First-principles data

| Formula | Space group | Case | experimental value | Method | Remark | Result |
|---|---|---|---|---|---|---|
| Sc2CuGa8 | P4/mmm, No. 123 | - | - | DFT-r2SCAN | - | shear modulus 37 GPa; Young's modulus 97 GPa |
| Ti8C3N2 (20-1) surface | C2/m, No. 12 | - | - | DFT-r2SCAN | - | surface energy 1.99 J/m2 |
| Fe7Ga | I4/mmm, No. 139 | - | - | DFT-r2SCAN | - | volume 11.8 Å³/atom |
| BiCuOS | P4/nmm, No. 129 | nickel incorporated on the copper sublattice (Ni_Cu) | - | the study of a defect (r²SCAN, against HSE06's band edges) | - | defect's formation energy in mid-gap, under the growth that favours it 0.36 eV |
| Ag24Mg7TiF48 | P-1 | - | - | DFT-r2SCAN | - | volume 13.3 Å³/atom |
| Fe7In(PO4)8 (102) surface | P1, No. 1 | - | - | r²SCAN+U | perhaps lowered by a distortion | surface energy 0.55 J/m2 |
| Sc6NiTe2 | P-62m, No. 189 | - | - | DFT-r2SCAN | - | volume 21.7 Å³/atom |
| Sr5La5CuNi4O20 | P1, No. 1 | - | - | r²SCAN+U | the magnetic order is undecided | net moment 0.06 μB/atom |
| Sr4BiV6MoO22 | P1, No. 1 | - | - | DFT-r2SCAN | - | net moment 0.00 μB/atom |
| Sc2AsS | Pnma | - | - | DFT-r2SCAN | - | energy of formation -1.82 eV/atom |
| FeAl | P4/mmm | - | FeAl (B2, Pm-3m): density = 5.5 g/cm³ | DFT-r2SCAN | - | density 5.46 g/cm³; energy above competing phases 47 meV/atom; cohesive energy 4.33 eV/atom; states at Fermi level 0.50 per eV per atom |
| BaLa2O4 | Pnma | - | - | DFT-HSE06 | - | calculated least direct gap 4.66 eV; density 6.36 g/cm³; energy above competing phases 3 meV/atom |